Calculated properties

TM gives Ni2Pt2Co3Pd3 (space group P4mm, No. 99) a net moment of 0.89 μB/atom.